P63/mmc Mg(10-10) on C2/m As2Te3(100) / r2SCAN+rVV10 with HSE06 band edges (remark: this method failed a lab check: a barrier's change between two metals on one substrate) / electron barrier: 0.130 eV / hole barrier: 0.535 eV
cubic Lu$_{2}$Ti$_{2}$O$_{7}$(100) with a SiO$_{2}$(001) [I$\bar{4}$2d] overlayer / r2SCAN+rVV10 with HSE06 band edges / valence offset (film less substrate): 0.181 eV / conduction offset (film less substrate): 3.74 eV
film of tetragonal BaTe$_{2}$(100) on orthorhombic Ag$_{2}$SiO$_{3}$(001) / r2SCAN+rVV10 / work of separation: 1.71 J/m² / shortest distance across: 2.59 Å / interface dipole: -0.423 eV
bilayer with Bi$_{2}$Se$_{3}$ on top of ZrNCl / HSE06 with r2SCAN's spin-orbit shift / calculated lower sheet's gap: 2.88 eV / calculated upper sheet's gap: 0.915 eV